According to HISS, Ga_Cu× (site 2 of 2) in Cu6InGa (space group P-6m2, hexagonal) (24-atom cell) has a density of states N(E) averaged over approximately EF ± 0.4 eV of 0.227 states/eV per atom.